Calculated properties

crystal, symmetry, functional, ωp [eV], rms Fermi velocity ⟨v_F²⟩^(1/2) [×10⁵ m/s], bulk resistivity × electron mean free path [×10⁻¹⁶ Ω m²], smallest intraband plasma frequency [eV], "ωp,max [eV]", product of bulk resistivity and mean free path (ρ0λ) along the optimal axis [×10⁻¹⁶ Ω m²]
Ga₁₂ScY₃, No. 123, r2SCAN, 6.45, 8.28, 10.7, 6.38, 6.48, 10.6
YPtGa2, Cmcm, r2SCAN, 4.36, 6.21, 17.0, 3.87, 5.02, 12.7
MgRh2Ga, P4/mmm, r2SCAN, 5.95, 7.97, 11.5, 5.92, 6.01, 11.4
Rh₄YLaSi₄, No. 123, r2SCAN, 3.74, 4.39, 18.4, 3.46, 4.25, 16.9
Cu₈PdCa₃, No. 160, r2SCAN, 4.08, 5.01, 16.7, 3.84, 4.20, 15.1
GaFePt₂, No. 123, r2SCAN, 4.62, 4.95, 12.7, 3.71, 6.05, 7.89
Pb₃ZnCa₅, No. 193, r2SCAN, 2.63, 3.20, 25.0, 1.87, 3.71, 13.4
Pd3Pt2Bi2, C2/m, r2SCAN, 4.54, 5.07, 12.9, 3.76, 4.90, 11.3